Simulation summary

At the r2SCAN+rVV10 level, a polar o-phase (Pca21) HfO2 (010) film with 6 layers of metal ions and vacuum on both sides (polar c axis, 1 O replaced with F (2 F per O) on each face of a 26 Å² surface cell) (remark: not checked against measurements) shows a mean Bader charge of the cations in cation layer 1, counted inward from the surface and averaged over the two faces of 2.65 e, a mean Bader charge of the cations in cation layer 2, counted inward from the surface and averaged over the two faces of 2.65 e and a mean Bader charge of the cations in cation layer 3, counted inward from the surface and averaged over the two faces of 2.66 e.